First-principles data

crystal  case  theory  remark  result
pristine (010) facet of Pnma NiSi (smallest lattice constant b)  Cl atom (bonded to Mo, and to 2 Ni of the surface) of intact adsorbed MoCl5, coverage 0.89 × 10¹⁴ cm⁻²  PBEsol ΔSCF on r2SCAN+rVV10 geometries  its lab check passed, but had no case like this; the thin slab distorts; the surface is metastable, as it has a lower form; partly dissociated, with a bond stretched by over 18%; at best metastable, as a reacted form is lower  binding energy of the Cl 2p3/2 photoemission line (zero at the Fermi level, calibrated using one measured line) 198.31 eV
hydroxylated monoclinic HfO2(-111), with 2.3 terminal OH and 2.3 bridging OH per nm²  Cl atom (in Cl4Ta; bonded to Ta; one of 2 alike) of the adsorbed product of the step O-H* + TaCl5 → O-TaCl4* + HCl, coverage 0.76 per nm²  PBEsol ΔSCF on r2SCAN+rVV10 geometries  its lab check passed, but had no case like this; the product may have lower forms  chlorine 2p3/2 ionisation energy referred to the adsorbate-free surface's vacuum level after calibration against a single measured line 203.65 eV
AlN(0001) slab with three F adatoms per four first-layer Al atoms  Cl atom (in Cl3Si; bonded to Si; Cl-Si 1.98 Å; one of 2 alike) of reacted SiCl4 (split into Cl3Si (on F) and Cl (on Al)), coverage 1.00 × 10¹⁴ cm⁻²  PBEsol ΔSCF on r2SCAN+rVV10 geometries  its lab check passed, but had no case like this; the slab has an unscreened polarization field; the slab's own field lowers the top's lines by roughly 0.55 eV against the substrate's; other products may be lower  chlorine 2p3/2 ionisation energy referred to the adsorbate-free surface's vacuum level after calibration against a single measured line 206.81 eV
bare Ir(111) slab  Cl atom (bonded to 3 Ir of the surface; one of 2 alike) of reacted PCl3 (split into ClP (on Ir) and 2 × Cl (on Ir)), coverage 0.98 × 10¹⁴ cm⁻²  r2SCAN ΔSCF on r2SCAN+rVV10 geometries  its lab check passed, but had no case like this; other products may be lower  binding energy of the Cl 2p3/2 photoemission line (zero at the Fermi level, calibrated using one measured line) 198.62 eV
clean α-Al₂O₃(0001) surface  Cl atom (bonded to Si, and to Al of the surface) of intact adsorbed SiMe3Cl, coverage 0.73 × 10¹⁴ cm⁻²  PBEsol ΔSCF on r2SCAN+rVV10 geometries  its lab check passed, but had no case like this; at best metastable, as a reacted form is lower  chlorine 2p3/2 ionisation energy referred to the adsorbate-free surface's vacuum level after calibration against a single measured line 205.92 eV
Si(100)-p(2×2) (clean, buckled dimers)  Cl atom (in CH3Cl2Si; bonded to Si; one of 2 alike) of reacted SiMeCl3 (split into CH3Cl2Si (on Si) and Cl (on Si)), coverage 0.85 × 10¹⁴ cm⁻²  HSE06 ΔSCF on r2SCAN+rVV10 geometries  its lab check passed, but had no case like this; other products may be lower  chlorine 2p3/2 ionisation energy referred to the adsorbate-free surface's vacuum level after calibration against a single measured line 204.67 eV
β-Si₃N₄(0001) termination carrying 6.0 NH₂ + 6.0 NH per nm²  Cl atom (in BClH2N; bonded to B) of the adsorbed product of the step N-BCl2* + NH3 → N-BCl(NH2)* + HCl (earlier: BCl3 binds at N-H and loses Cl as HCl), coverage 0.67 × 10¹⁴ cm⁻²  r2SCAN ΔSCF on r2SCAN+rVV10 geometries  its lab check passed, but had no case like this; the product may have lower forms  chlorine 2p3/2 ionisation energy referred to the adsorbate-free surface's vacuum level after calibration against a single measured line 203.64 eV
H-terminated 4H-SiC(0001) (one H per surface Si)  Cl atom (in Cl3Hf; bonded to Hf; Cl-Hf 2.29 Å; one of 2 alike) of the adsorbed product of the step Si-H* + HfCl4 → Si-HfCl3* + HCl, coverage 1.02 × 10¹⁴ cm⁻²  HSE06 ΔSCF on r2SCAN+rVV10 geometries  its lab check passed, but had no case like this; the product may have lower forms  chlorine 2p3/2 ionisation energy referred to the adsorbate-free surface's vacuum level after calibration against a single measured line 204.55 eV
bare Rh(111)  Cl atom (bonded to Ta, and to 2 Rh of the surface; one of 2 alike) of intact adsorbed TaCl5, coverage 1.01 per nm²  r2SCAN ΔSCF on r2SCAN+rVV10 geometries  its lab check passed, but had no case like this  binding energy of the Cl 2p3/2 photoemission line (zero at the Fermi level, calibrated using one measured line) 198.71 eV
hydroxylated monoclinic ZrO₂ (1̄11) facet with 4.5 μ-OH groups per nm²  Cl atom (in C3H7Cl2Si; bonded to Si, and to Zr of the surface; Cl-Si 2.20 Å, Cl-surface Zr 2.74 Å) of reacted Si(nPr)Cl3 (split into C3H7Cl2Si (on O and Zr) and Cl (on Zr)), coverage 0.75 × 10¹⁴ cm⁻²  PBEsol ΔSCF on r2SCAN+rVV10 geometries  its lab check passed, but had no case like this; other products may be lower  chlorine 2p3/2 ionisation energy referred to the adsorbate-free surface's vacuum level after calibration against a single measured line 204.35 eV
hydroxyl-covered wurtzite-type ZnO(0001) bearing 5.6 bridge-bonded OH groups per square nanometer  Cl atom (bonded to Zn of the surface) of reacted SiMe3Cl (split into C3H9Si (on O) and Cl (on Zn)), coverage 0.92 × 10¹⁴ cm⁻²  HSE06 ΔSCF on r2SCAN+rVV10 geometries  its lab check passed, but had no case like this; the slab has an unscreened polarization field; the slab's own field lowers the top's lines by roughly 0.2 eV against the substrate's; other products may be lower  chlorine 2p3/2 ionisation energy referred to the adsorbate-free surface's vacuum level after calibration against a single measured line 201.52 eV
amorphous InGaZnO4 with 6.9 OH per nm²  Cl atom (bonded to Si, and to Zn of the surface; accepting an H bond from O) of intact adsorbed SiCl4, coverage 0.86 per nm²  PBEsol ΔSCF on r2SCAN+rVV10 geometries  its lab check passed, but had no case like this; one small patch, and a learned potential made the glass; the surface is metastable, as it has a lower form; at best metastable, as a reacted form is lower  chlorine 2p3/2 ionisation energy referred to the adsorbate-free surface's vacuum level after calibration against a single measured line 203.50 eV
Si0.5Ge0.5(100)-(2×1), with one H on each dimer atom  Cl atom (bonded to Si of the surface) of reacted GeCl4 (split into Cl3Ge (on Ge) and Cl (on Si)), coverage 0.82 per nm²  PBEsol ΔSCF on r2SCAN+rVV10 geometries  its lab check passed, but had no case like this; one random arrangement of the alloy; other products may be lower  chlorine 2p3/2 ionisation energy referred to the adsorbate-free surface's vacuum level after calibration against a single measured line 203.77 eV
hydroxylated (111)-oriented slab of bixbyite Y₂O₃ with 3.1 bridged OH groups per nm²  Cl atom (in ClMoO2; bonded to Mo) of the adsorbed product of the step O-H* + MoO2Cl2 → O-MoO2Cl* + HCl, coverage 0.52 × 10¹⁴ cm⁻²  PBEsol ΔSCF on r2SCAN+rVV10 geometries  its lab check passed, but had no case like this; the product may have lower forms; less sure, as electrons probably drifted into a level that the hole pulls down  chlorine 2p3/2 ionisation energy referred to the adsorbate-free surface's vacuum level after calibration against a single measured line 204.53 eV
gaseous dichlorodimethylsilane (SiMe2Cl2)  Cl atom (bonded to Si; one of 2 alike), isolated molecule  HSE06 ΔSCF on r2SCAN+rVV10 geometries  -  Cl 2p3/2 core ionization energy (vacuum-level reference, calibrated using one measured peak) 205.81 eV; Cl 2p3/2 binding energy shift relative to Cl bonded to H in gas-phase HCl -1.58 eV
bare RuAl(110) surface  Cl atom (bonded to 2 Ru and Al of the surface; one of 3 alike) of reacted GeCl4 (split into ClGe (on Ru) and 3 × Cl (on Al and Ru)), coverage 1.00 × 10¹⁴ cm⁻²  RPBE ΔSCF on r2SCAN+rVV10 geometries  its lab check passed, but had no case like this; other products may be lower  binding energy of the Cl 2p3/2 photoemission line (zero at the Fermi level, calibrated using one measured line) 198.94 eV